First-principles data

ordered Ge₀.₅Si₂.₅N₄ (space group Pm, no. 6) (-2% biaxial strain in the (010) plane) was studied in PET-OMAD-S (machine-learned potential), where its energy relative to the unstrained cell equals 13.61 meV/atom and its mean in-plane stress, positive in tension equals -10.26 GPa.

ordered Ba₀.₅Sr₀.₅ZrO₃ (space group Cm, no. 8) (on the lattice of BaSrTi2O6) was studied in GGA-PBEsol, where its mean distance to the nearest neighbour equals 2.108 Å and its mean distance from the Zr site to its 6 nearest neighbours equals 1.978 Å.

TiTaRu2 (space group P4/mmm) (+0.5% biaxial strain in the (001) plane) was studied in r²SCAN, where its mean Fermi velocity equals 3.179 10⁵ m/s, its energy relative to the unstrained cell equals 0.300 meV/atom and its mean in-plane stress, positive in tension equals 0.665 GPa.

ordered Ba₀.₅Sr₀.₅TiO₃ (space group Amm2, no. 38) (-3% uniaxial strain along [001]) was studied in rigid-ion Morse (force field) (remark: doubtful), where its energy relative to the unstrained cell equals 9.291 meV/atom and its uniaxial stress, positive in tension equals -8.097 GPa.

copper thallium oxide (CuTlO₂) (space group R-3m, no. 166) was studied in GGA-PBE, where its density of states within about 0.2 eV of the Fermi level equals 0.559 states/eV per atom and its mean Fermi velocity equals 2.454 10⁵ m/s.

ordered CdS₀.₅Se₀.₅ (space group Cc, no. 9) was studied in GGA-PBEsol, where its density equals 5.265 g/cm³, its mean distance to the nearest neighbour equals 2.556 Å, its lattice constant a equals 8.436 Å, its lattice constant b equals 14.61 Å, its lattice constant c equals 8.066 Å and its β of the conventional cell equals 121.5 °.

ordered Na₀.₅Li₀.₅BiO₃ (space group R3, no. 146) (on the lattice of NaLiNb2O6) was studied in GGA-PBE, where its mean distance to the nearest neighbour equals 2.056 Å and its mean distance from the Bi site to its 3 nearest neighbours equals 2.071 Å.

Within GGA-PBE, the Pd-Au-Ag compound Pd₂AuAg (space group C2/m, no. 12) (at 5 GPa) is found to have a longest distance from Pd to its first shell of neighbours of 2.832 Å and a change in volume of -3.198 %.

Within GGA-PBE, Pd2NiPtGe4 (space group Pm) is found to have a density of states within about 0.2 eV of the Fermi level of 0.314 states/eV per atom.

Within PET-OMat-S (machine-learned potential), lanthanum gold cobalt antimonide (La₂AuCoSb₄) (space group P-4m2, no. 115) (-1.5% biaxial strain in the (001) plane) is found to have an energy relative to the unstrained cell of 2.981 meV/atom and a mean in-plane stress, positive in tension of -1.297 GPa.

Within GGA-PBEsol, Pt2Ge (space group P63/mmc) is found to have a volume of 15 Å³ per atom.

Within MACE-MPA-0 (machine-learned potential), BiAsO₄ (space group Cmmm, no. 65) is found to have a lowest optical phonon at the zone centre (negative if imaginary) of 49.35 cm⁻¹.

lithium cobalt tantalum oxide (LiCoTaO₄) (space group P4₃22, no. 95) was studied in r²SCAN, where its largest spin moment on one atom equals 2.650 μB.

ordered GaSb₀.₇₅As₀.₂₅ (space group Cm, no. 8) (+1% biaxial strain in the (001) plane) was studied in PBEsol+D3(BJ)+SOC, where its theoretical band gap equals 0.0 eV. Experiment gives unstrained GaSb0.75As0.25 (alloy, F-43m) a band gap of 0.68 eV (polycrystal, 300 K, optical).

Within GGA-PBEsol, TaMoCSi (space group R3m) is found to have a density of states within about 0.2 eV of the Fermi level of 0.784 states/eV per atom and a mean Fermi velocity of 3.853 10⁵ m/s.

the Co-Al compound CoAl₂ (space group I4/mmm, no. 139) was studied in LDA, where its volume equals 12 Å³ per atom.

HfNb3O8 (space group Immm) was studied in r²SCAN, where its density of states within about 0.4 eV of the Fermi level equals 0.430 states/eV per atom.

copper chloride (CuCl) (space group Pm-3m, no. 221) was studied in optB86b-vdW (remark: doubtful: it includes the strain energy of another functional's geometry), where its energy relative to the I41/amd structure equals 373.0 meV/atom.

the Pt-Zn-Ga compound PtZnGa₂ (space group P-3m1, no. 164) was studied in GGA-PBE, where its lowest optical phonon at the zone centre (negative if imaginary) equals 80.75 cm⁻¹.

Within GGA-PBE, LiCo6Ge6 (space group P6/mmm) is found to have a largest spin moment on one atom of 0.000 μB.

Within GGA-PBEsol, CrNbSe2O10 (space group P4) (on the lattice of CrNbS2O10) is found to have a net moment of 0.1 μB per atom.

Within GGA-PBEsol, zirconium nitride (ZrN) (space group P6₃/mmc, no. 194) is found to have a bulk modulus of 244 GPa. Experiment gives ZrN (Fm-3m) a bulk modulus of 248 GPa.

Within GGA-PBEsol, RuCo2PtAl4 (space group Cmmm) (-1.5% biaxial strain in the (001) plane) is found to have a lattice constant a of 5.695 Å, a lattice constant b of 11.34 Å, a lattice constant c of 3.046 Å, a density of 8.816 g/cm³, a mean distance to the nearest neighbour of 2.499 Å and a shortest distance from Ru to its first shell of neighbours of 2.539 Å.

Within LDA, RuBr3 (space group P63/mcm) (+2.4% biaxial strain in the (0001) plane, other dimensions held) is found to have a density of states within about 0.2 eV of the Fermi level of 0.684 states/eV per atom, an energy relative to the unstrained cell of 5.271 meV/atom and a mean in-plane stress, positive in tension of 1.323 GPa.

In₇P₅As₂ (space group C2, no. 5) (C2 order with 48% unlike pairs) was studied in SCAN, where its mean electron mass equals 0.04 electron masses.

hafnium tantalum silicide (HfTaSi) (space group Ima2, no. 46) was studied in GGA-PBE, where its theoretical band gap equals 0.0 eV.

Within r²SCAN, the La-Ir compound LaIr₃ (space group R-3m, no. 166) (+3% uniaxial strain along [1-100]) is found to have a volume of 19 Å³ per atom.

Within GGA-PBEsol, AuZn (space group P63/mmc) is found to have a density of states within about 0.2 eV of the Fermi level of 0.254 states/eV per atom.

the Y-Rh compound YRh₅ (space group P6/mmm, no. 191) was studied in r²SCAN (remark: doubtful: it includes the strain energy of another functional's geometry), where its energy of formation equals -0.3 eV per atom.

Within PW91, Sn2Ge5Te7 (space group C2/m) is found to have a theoretical band gap of 0.0 eV.

the Y-Pt-Ga compound Y₃Pt₂Ga₉ (space group Immm, no. 71) was studied in GGA-PBEsol, where its density of states within about 0.4 eV of the Fermi level equals 0.332 states/eV per atom.

Within HSE06@PBE, zincblende GaN (at 4.5 GPa) is found to have a theoretical smallest direct gap of 2.949 eV. In the lab, GaN (zincblende, F-43m) at ambient pressure shows a band gap of 3.3 eV (low temperature).